Computed values

| formula | case | method | remark | result |
|---|---|---|---|---|
| amorphous oxide with a metal composition of In:Ga:Zn = 10:1:1 | In atom (bonded to 5 O; 3.70 Å from the defect) at an O vacancy holding one H (charge +1; as H on metal; the missing O was bonded to 3 In and 1 Ga; nearest metals Ga at 1.9 Å, In at 2.3 Å, In at 2.5 Å, In at 2.8 Å and In at 3.5 Å) | LAK on r2SCAN geometries | such values missed their lab check, which had only other elements; a learned potential made the glass | nuclear quadrupole interaction constant C_Q(¹¹⁵In) 177 MHz |
| indium gallium oxide (amorphous, 2 In per 1 Ga) | In atom (bonded to 6 O at 2.06 to 2.26 Å), sample 3, generated by quenching, no defect introduced | r2SCAN | such values missed their lab check, which had only other elements; a learned potential made the glass | nuclear quadrupole interaction constant C_Q(¹¹⁵In) -188 MHz; EFG tensor asymmetry 0.34 |
| indium zinc oxide (amorphous, 2 In per 1 Zn) | In atom (bonded to 6 O at 2.04 to 2.37 Å), sample 8, generated by quenching, no defect introduced | r2SCAN | such values missed their lab check, which had only other elements; a learned potential made the glass | nuclear quadrupole interaction constant C_Q(¹¹⁵In) -297 MHz; EFG tensor asymmetry 0.37 |
| indium zinc oxide (amorphous, 5 In per 1 Zn) | In atom (bonded to 6 O at 2.06 to 2.45 Å), sample 5, generated by quenching, no defect introduced | r2SCAN | such values missed their lab check, which had only other elements; a learned potential made the glass | nuclear quadrupole interaction constant C_Q(¹¹⁵In) 315 MHz; EFG tensor asymmetry 0.69 |
| indium gallium oxide (amorphous, 3 In per 1 Ga) | In atom (bonded to 6 O at 2.13 to 2.33 Å) (the lower in coupling of 2 such), sample 6, generated by quenching, no defect introduced | HSE06 on r2SCAN geometries | such values missed their lab check, which had only other elements; a learned potential made the glass | nuclear quadrupole interaction constant C_Q(¹¹⁵In) -181 MHz |
| amorphous oxide with a metal composition of In:Ga:Zn = 2:3:1 | In atom (neighbours O at 2.03, 2.08, 2.09 and 2.20 Å; nearest metal Zn at 3.10 Å; 2.44 Å from the defect) at an O vacancy (charge +2; the missing O was bonded to 1 In, 1 Ga and 1 Zn; nearest metals Zn at 2.3 Å, In at 2.4 Å, Ga at 2.6 Å, In at 3.0 Å and In at 3.2 Å) | HSE06 on r2SCAN geometries | such values missed their lab check, which had only other elements; a learned potential made the glass; includes a lasting rearrangement of the glass | nuclear quadrupole interaction constant C_Q(¹¹⁵In) 700 MHz; EFG tensor asymmetry 0.28 |
| indium zinc oxide (amorphous, 1 In per 2 Zn) | In atom (bonded to 5 O; 3.69 Å from the defect) at an O vacancy (charge +2; the missing O was bonded to 3 Zn; nearest metals Zn at 2.1 Å, Zn at 2.2 Å, Zn at 2.8 Å, Zn at 2.8 Å and Zn at 3.2 Å) | HSE06 on r2SCAN geometries | such values missed their lab check, which had only other elements; a learned potential made the glass | nuclear quadrupole interaction constant C_Q(¹¹⁵In) 308 MHz |
| amorphous oxide with a metal composition of In:Ga:Zn = 3:2:1 | In atom (bonded to 6 O; 2.42 Å from the defect) at an O vacancy (charge +2; the missing O was bonded to 3 In; nearest metals In at 2.0 Å, In at 2.3 Å, In at 2.4 Å, Ga at 3.1 Å and Ga at 3.4 Å) | LAK on r2SCAN geometries | such values missed their lab check, which had only other elements; a learned potential made the glass | nuclear quadrupole interaction constant C_Q(¹¹⁵In) 97 MHz |
| glassy In2O3 | In atom (bonded to 5 O; 2.64 Å from the defect) at interstitial H (charge -1; as a hydroxyl; nearest metals In at 2.6 Å, In at 2.7 Å, In at 2.9 Å, In at 3.2 Å and In at 3.2 Å) | LAK on r2SCAN geometries | such values missed their lab check, which had only other elements; a learned potential made the glass; metals trap two of the electrons, and in HSE06 such forms are almost never as stable as charge +1; includes a lasting rearrangement of the glass | nuclear quadrupole interaction constant C_Q(¹¹⁵In) 360 MHz |
| low-density amorphous InGaZnO4 (5.53 g/cm³) | In atom (with a share of the trapped electrons; neighbours O at 2.22, 2.23 and 2.26 Å; H at 1.82 Å; nearest metal In at 2.84 Å; 1.82 Å from the defect) at an O vacancy with one H 2.5 Å away (charge -1; as H on metal; the missing O was bonded to 4 In; the metals nearest to the vacant site are In at 1.9 Å, In at 2.0 Å, In at 2.5 Å, In at 2.7 Å and Ga at 3.6 Å) | HSE06 on r2SCAN geometries | such values missed their lab check, which had only other elements; a learned potential made the glass; metals trap two of the electrons, and in HSE06 such forms are almost never as stable as charge +1; includes a lasting rearrangement of the glass | nuclear quadrupole interaction constant C_Q(¹¹⁵In) -348 MHz; EFG tensor asymmetry 0.34 |
| amorphous In-Ga oxide (In:Ga = 1:5) | In atom (bonded to 6 O at 2.11 to 2.32 Å), defect-free, quenched sample 4 | r2SCAN | such values missed their lab check, which had only other elements; a learned potential made the glass | nuclear quadrupole interaction constant C_Q(¹¹⁵In) -218 MHz; EFG tensor asymmetry 0.53 |
| amorphous oxide with a metal composition of In:Ga:Zn = 1:4:1 | In atom (bonded to 5 O; to 4 O without the defect; 3.35 Å from the defect) at an O vacancy with one H 3.1 Å away (charge -1; as H on metal; the missing O was bonded to 3 Ga; the metals nearest to the vacant site are Ga at 1.6 Å, Ga at 2.3 Å, Ga at 2.6 Å, Ga at 3.0 Å and Zn at 3.2 Å) | r2SCAN | such values missed their lab check, which had only other elements; a learned potential made the glass; it may ionize in a larger cell; metals trap two of the electrons, and in HSE06 such forms are almost never as stable as charge +1; includes a lasting rearrangement of the glass | nuclear quadrupole interaction constant C_Q(¹¹⁵In) -134 MHz; EFG tensor asymmetry 0.68 |